{"formula": "CaAg2Ga", "sg": "Pnma", "xc": "DFT-PBEsol", "cell volume per atom [Å³/atom]": 20}